Computed values

Compound  Symmetry  Method  Density [g/cm³]  Energy above competing phases [meV/atom]  Cohesive energy [eV/atom]  States at Fermi level [per eV per atom]
AsBeTi  I4/mmm, tetragonal  r²SCAN  5.40  210  4.29  0.46